{"formula": "methylated a-SiO₂ (SiOCH model) with 2.8 Si-CH₃ and 1.4 OH per nm²", "case": "reaction O-H* + Ru(EtCp)2 → O-Ru(EtCp)* + EtCpH (Ru(EtCp)2 = bis(ethylcyclopentadienyl)ruthenium) at a full inhibitor layer of (dimethylamino)dimethyl(octyl)silane (bound by SiMe2(nOct)(NMe2) + H* → SiC10H23* + C2H7N; 0.7 per nm²), supercell area of 1.45 nm²", "xc": "HSE06-D3(BJ)//r2SCAN+rVV10", "remark": "not checked against measurements; one patch of a glass that a learned potential made; the slab may have a lower form", "saddle-point energy relative to the isolated reactants [eV]": 1.80, "transition-state energy relative to the adsorbed state [eV]": 2.54, "TS energy on the inhibited surface relative to that on the uninhibited surface, each at its best site [eV]": 0.56, "E(adsorbed products) − E(separated reactants) [eV]": 1.07, "overall reaction energy, separated reactants to separated products [eV]": 2.58}